rev-vdW-DF2 run on α-cristobalite SiO2(101) surface with 4.9 single silanol groups per nm², band of the Si-O stretch of OH bonded to Si (one mode per cell) at the reacting site after the step O-H* + Hf(OEt)4 → O-Hf(OEt)3* + EtOH, A_cell = 1.6 nm² (remark: the product may have lower forms) finished: average interatomic distance in the bonds that stretch = 1.625 Å